{"compound": "amorphous SiO2 with a monoclinic HfO2(001) overlayer", "system": "O vacancy (charge +2; 5.9 Å into the monoclinic HfO2 from the interface; nearest its centre are O at 2.1 Å, Hf at 2.3 Å and Hf at 2.3 Å) in a stack", "method": "PBEsol on HSE06 geometries", "remark": "atoms' shifts narrowly missed their lab check; one small model of the interface", "initial-state Hf 4f binding-energy shift caused by the defect (one atom 3.6 Å from the defect's centre, the lower in value of 2 sorts there) [eV]": 0.33, "initial-state Hf 4f binding-energy shift caused by the defect (one atom 3.6 Å from the defect's centre, the higher in value of 2 sorts there) [eV]": 0.44, "initial-state O 1s binding-energy shift caused by the defect (one atom 3.6 Å from the defect's centre) [eV]": 0.41, "initial-state O 1s binding-energy shift caused by the defect (one atom 3.7 Å from the defect's centre) [eV]": 0.25}
{"compound": "metal-insulator-metal stack (monoclinic HfO2(010), Mo(110) electrodes, O excess of 5.6 atoms/nm²)", "system": "O vacancy (4.3 Å into the monoclinic HfO2(010) from the electrode's outer plane; nearest its centre are Hf at 2.1 Å, Hf at 2.2 Å and Hf at 2.2 Å) in a stack", "method": "PBEsol on r2SCAN geometries", "remark": "atoms' shifts narrowly missed their lab check; one small model of the interface; a lower structure may be missing", "initial-state Hf 4f binding-energy shift caused by the defect (one atom 2.1 Å from the defect's centre) [eV]": 0.01, "initial-state Hf 4f binding-energy shift caused by the defect (one atom 2.2 Å from the defect's centre, the 3rd highest in value of 3 sorts there) [eV]": -0.31, "initial-state Hf 4f binding-energy shift caused by the defect (one atom 2.2 Å from the defect's centre, the 2nd highest in value of 3 sorts there) [eV]": -0.25, "initial-state Hf 4f binding-energy shift caused by the defect (one atom 2.2 Å from the defect's centre, the highest in value of 3 sorts there) [eV]": -0.16, "initial-state O 1s binding-energy shift caused by the defect (one atom 2.4 Å from the defect's centre, the lower in value of 2 sorts there) [eV]": 0.03, "initial-state O 1s binding-energy shift caused by the defect (one atom 2.4 Å from the defect's centre, the higher in value of 2 sorts there) [eV]": 0.24}
{"compound": "HfO2 film on the Si(001) substrate", "system": "Si dangling bond (backed by two Si and one O) with added OH (charge 0; 0.4 Å into the amorphous HfO2 from the interface; nearest its centre are O at 0.5 Å, H at 1.0 Å and Si at 1.3 Å) in a stack", "method": "PBEsol on HSE06 geometries", "remark": "atoms' shifts narrowly missed their lab check; one small model of the interface", "initial-state Hf 4f binding-energy shift caused by the defect (one atom 3.4 Å from the defect's centre) [eV]": -0.07, "initial-state O 1s binding-energy shift caused by the defect (mean over 2 atoms 3.5 Å from the defect's centre) [eV]": 0.00, "initial-state Hf 4f binding-energy shift caused by the defect (one atom 3.7 Å from the defect's centre) [eV]": -0.04, "initial-state O 1s binding-energy shift caused by the defect (one atom 3.7 Å from the defect's centre, the lower in value of 2 sorts there) [eV]": -0.11, "initial-state O 1s binding-energy shift caused by the defect (one atom 3.7 Å from the defect's centre, the higher in value of 2 sorts there) [eV]": 0.00, "initial-state Si 2p binding-energy shift caused by the defect (one atom 3.7 Å from the defect's centre) [eV]": -0.25}